Within PBEsol, Cl randomly substituted for Si in NiSi$_2$ in Fm-3m, cubic (2.9 defects per 100 lattice sites, i.e. 4% of the Si sublattice) (remark: many defects may have changed form on relaxing) is found to have a shortest distance from Cl to the nearest Cl of 2.79 Å, a shortest distance from Cl to the nearest Ni of 2.18 Å, a shortest distance from Cl to the nearest Si of 2.10 Å, a shortest distance from Ni to the nearest Ni of 3.53 Å, a shortest distance from Ni to the nearest Si of 2.20 Å and a shortest distance from Si to the nearest Si of 2.47 Å.